DFT results

TiWN₂ [#156], neutral W-site vacancy (V(W)) (site 1 of 2), 32-atom supercell, referenced to the pure elements / DFT-PBEsol / formation energy E_f 1.4 eV
orthorhombic perovskite ScAlO₃, Co-on-Sc substitution (Co(Sc)), 1 out of 8 / HISS / computed energy separation between the highest filled and lowest empty states 3.685 eV / net spin magnetisation per cell 4 μB / max. atomic spin moment ms 3.152 μB
Ti₄FeNi, (110) thin film, ~8 Å thick / vdW-DF3-opt2 / electron work function 4.3 eV
ZnAlAsSe [#160] / DFT-PBEsol / heat of formation -0.6 eV per atom
LuCuSi [#194], Y-on-Lu substitution (Y(Lu)), 1 out of 8 / r2SCAN+SOC (remark: doubtful: it includes the strain energy of another functional's geometry) / substitutional energy -0.1 eV
La₃HfSb₅ [#193], neutral La-site vacancy (V(La)), 36-atom supercell, referenced to the pure elements / DFT-r2SCAN (remark: doubtful) / formation energy E_f 4.5 eV
In₃GaAl₃As₇ [#44], neutral As-site vacancy (V(As)) (site 5 of 7), 28-atom supercell, referenced to the pure elements / DFT-r2SCAN (remark: doubtful: it includes the strain energy of another functional's geometry) / formation energy E_f 3.2 eV
M-YTaO4 [C2/c], Cd substituting for Ta, 1 in 4 / DFT-r2SCAN / lattice parameter a 7.053 Å / unit-cell edge length b 11.04 Å / lattice constant c 5.180 Å / mean distance between the dopant and its 4 nearest neighbours 2.165 Å / lattice volume change on a per-atom basis 2.946 %
wurtzite ZnO [#186], Se-on-O substitution (Se(O)), 1 out of 24 / DFT-HSE06 / computed largest eigenvalue gap in the neighborhood of the Fermi level 2.230 eV / computed energy separation between the highest filled and lowest empty states 2.230 eV; vs experiment: undoped ZnO (wurtzite, P63mc): band gap 3.37 eV
Zr₂Pt₃NiSi₄ [#115], neutral Pt-site vacancy (V(Pt)) (5-fold site), 40 atoms per supercell / DFT (LDA) / density of states N(E) averaged over approximately EF ± 0.4 eV 0.473 states/eV per atom
Fe₃Ni₄Al [#12] / DFT-PBEsol / density of states N(E) averaged over approximately EF ± 0.4 eV 0.833 states/eV per atom / spin polarization near the Fermi level -42.66 % / max. atomic spin moment ms 2.497 μB
K₂BF₆ [#8] / DFT-PBEsol / heat of formation -2.6 eV per atom
HfNb₄N₅(100) slab [#87], 3.5-Å-thick slab / DFT-PBEsol / computed energy band gap 0.0 eV
TiHf₂NbC₄ [#160], neutral Ti-on-Nb antisite (Ti(Nb)), 32-atom supercell, referenced to the pure elements / r2SCAN+SOC (remark: doubtful: it includes the strain energy of another functional's geometry) / formation energy E_f -0.5 eV
SrRhZn(010) slab [#62], 9.0-Å-thick slab / optB88-vdW / density of states N(E) averaged over approximately EF ± 0.2 eV 0.440 states/eV per atom
IrCo₅Al₂ [#38], neutral Ir-site vacancy (V(Ir)), 32-atom supercell, referenced to the pure elements / MACE-MPA-0 (machine-learned potential) (remark: doubtful: the cells may differ in a second way, such as a distortion that only some of them made, so their differences needn't come from the stated change) / formation energy E_f 1.9 eV
Sr₅Ta₄O₁₅ [#164] / DFT-PBEsol / heat of formation -3.1 eV per atom
Sr₂MgPd₃Ge₄ [#21] / EV93 / density of states N(E) averaged over approximately EF ± 0.4 eV 0.476 states/eV per atom
Mn₂FeGaC [#123] / EV93 / density of states N(E) averaged over approximately EF ± 0.4 eV 0.819 states/eV per atom / spin polarization near the Fermi level -23.89 % / max. atomic spin moment ms 2.953 μB
ordered WTe₁.₅S₀.₅ [#8] / DFT (LDA) / average electron effective mass 0.50 m_0
high-temperature Ru₂Ge₃, Ti-on-Ru substitution (Ti(Ru)) (site 1 of 3), 1 out of 16 / r2SCAN+D3(BJ)-ATM / computed energy separation between the highest filled and lowest empty states 0.000 eV
CaLa₃In₁₂ [#123] / DFT (LDA) / density of states N(E) averaged over approximately EF ± 0.4 eV 0.499 states/eV per atom
AgBC₄N₄ [#215], Ru-on-Ag substitution (Ru(Ag)), 1 out of 4 / DFT-PBEsol / net spin magnetisation per cell 3 μB / max. atomic spin moment ms 1.575 μB
cubic Rb₃Bi(110) slab, 6.3-Å-thick slab / DFT-HSE06 / surface energy per unit area 0.2 J m-2